{"formula": "Si: the Si(001) surface with 4 Cl added and 2 Si removed, structure d079f7", "xc": "PBEsol", "energy from the start [eV]": -0.80}